First-principles data

When a surface Zr atom (bonded to 6 O, and to S of the adsorbate; 1.6 Å below the adsorbate-free surface's top heavy atom) beside intact adsorbed HexSH on hydroxylated m-ZrO₂(-111) slab with 4.5 bridge-bonded OH per nm² of surface (surface coverage 0.75 nm⁻²) is calculated with HSE06 ΔSCF on r2SCAN+rVV10 geometries (remark: its lab check passed, but had no case like this; its calibration, in a metal, may not carry over; at best metastable, as a reacted form is lower; less sure for a transition metal in a compound), the Zr 3d5/2 core ionization energy (relative to the vacuum level of the surface with no adsorbate, calibrated using one experimental peak) is 185.83 eV.